1. BeCdGe2As4 in I-4, In at the Cd position, 1 in every 5 substituted: PBEsol substitution energy 0.2 eV
2. HfZr2CN2 in I4/mmm, Si at the C position, 1 in every 5 substituted: rev-vdW-DF2 (remark: doubtful: it includes the strain energy of another functional's geometry) substitution energy 3.7 eV
3. Ga6N3P2As in Pm, Zn at the Ga position (site 4 of 6), 1 in every 12 substituted: PBEsol substitution energy 0.4 eV
4. Cr6GaAs in Pm-3, Hg at the Ga position, 1 in every 4 substituted: LAK (remark: doubtful: it includes the strain energy of another functional's geometry) substitution energy 3.8 eV